DFT results

Within GGA-PBEsol, V5Cr (space group P63/mmc) is found to have a formation energy per atom of 0.06 eV per atom. An iridium substitutional on silicon in hafnon (hafnium orthosilicate) (1 in 8) was studied in r²SCAN+D3(BJ), where its net spin magnetisation per cell equals 1 μ_B and its largest local spin magnetic moment μ_spin equals 0.459 μ_B.